{"formula": "low-density amorphous InGaZnO4 (5.53 g/cm³)", "case": "Ga atom (bonded to 4 O; to 5 O without the defect; 3.71 Å from the defect) at an O vacancy holding two H (charge 0; as two H on metals; the missing O was bonded to 3 In and 1 Ga; nearest metals Ga at 1.9 Å, In at 2.3 Å, In at 2.4 Å, In at 2.8 Å and In at 3.6 Å)", "xc": "HSE06 on r2SCAN geometries", "remark": "such values missed their lab check; a learned potential made the glass; includes a lasting rearrangement of the glass", "⁷¹Ga C_Q [MHz]": 14.9}